DFT results

## Ti3C (R-3)
DFT-r2SCAN results
density: 4.45 g/cm³
energy above competing phases: 97 meV/atom
cohesive energy: 5.88 eV/atom
states at Fermi level: 0.99 per eV per atom

## KBiIrO6 (P312)
DFT-r2SCAN results
density: 5.92 g/cm³
energy above competing phases: 64 meV/atom
cohesive energy: 4.03 eV/atom